DFT results

Task: estimate the rVV10 result for Ge2CdO2I2 (space group C2/m) (remark: without LO-TO splitting).
Answer: top zone-centre optical mode 491 cm⁻¹

Q: What does DFT-LDA give for Ni7Ge2Si2 (space group P3m1) (remark: doubtful: it includes the strain energy of another functional's geometry)?
A: The E_form is -0.41 eV per atom.